DFT results

Within r2SCAN+rVV10, the reaction O-H* + SnCl4 → O-SnCl3* + HCl (first ligand exchange) on wurtzite-type ZnO(0001) with a hydroxyl coverage of 5.6 bridging OH per nm² (1.08 nm² surface cell) (remark: other bonds change too; the polar slab has an unscreened field) is found to have a length of the newly formed Sn–O bond in the product of 1.93 Å. The reaction O-H* + O-Sn(NMe2)3* → (O)2Sn(NMe2)2* + HNMe2 (later ligand exchange; following O-H* + Sn(NMe2)4 → O-Sn(NMe2)3* + HNMe2; the grafted Sn is bonded to one O of the surface) on (101) face of α-cristobalite (SiO2) bearing 4.9 single silanols (≡Si–OH) per square nanometre (1.63 nm² surface cell) was studied in r2SCAN+rVV10, where its length of the newly formed Sn–O bond in the product equals 1.96 Å.